{"compound": "monoclinic Sc4CN", "space_group": "C2/m, #12", "system": "neutral B interstitial (B_i), supercell of 36 atoms", "method": "DFT (LDA)", "DOS near EF (about ±0.4 eV) [states/eV per atom]": 0.726}
{"compound": "orthorhombic WReSSe3", "space_group": "Pmn21, #31", "system": "isolated sheet, N = 2 layers", "method": "DFT (LDA)", "remark": "doubtful: the cells may differ in a second way, such as a distortion that only some of them made, so their differences needn't come from the stated change", "work function Φ [eV]": 4.5}
{"compound": "rock-salt BaO", "space_group": "Fm-3m", "system": "Gd substituting for Ba, 1 in 16", "method": "DFT-r2SCAN", "remark": "doubtful", "total spin magnetic moment of the cell [μB]": 7.777, "maximum atom-resolved spin moment [μB]": 6.956}
{"compound": "rhombohedral In3Te2(11-20) slab", "space_group": "R-3m, #166", "system": "d_slab = 4.3 Å", "method": "HISS", "remark": "doubtful", "theoretical lowest direct band-gap energy E_dir [eV]": 0.547}
{"compound": "tetragonal IrCo2Pt(100) slab", "space_group": "P4/nmm, #129", "system": "d_slab = 7.4 Å", "method": "DFT-HSE06", "remark": "doubtful: the result may owe much to the strain of another method's geometry", "total magnetic moment per atom [μ_B/atom]": 1.5}
{"compound": "tetragonal NbIr5Ga4", "space_group": "P4/mmm, #123", "method": "SevenNet-l3i5 (machine-learned potential)", "bulk modulus B0 [GPa]": 231}
{"compound": "Pb3SnSSe3", "space_group": "Amm2", "system": "neutral Se vacancy (next to 4 Pb and 2 Sn), 32-atom cell", "method": "HISS+SOC", "theoretical energy gap between occupied and unoccupied states [eV]": 0.104}
{"compound": "stannite AZTS", "system": "Ti atom occupying a Sn lattice site (TiSn), on 1 of 4 sublattice sites", "method": "DFT-HSE06", "theoretical largest eigenvalue gap in the neighborhood of the Fermi level [eV]": 1.733, "theoretical energy gap between occupied and unoccupied states [eV]": 1.733}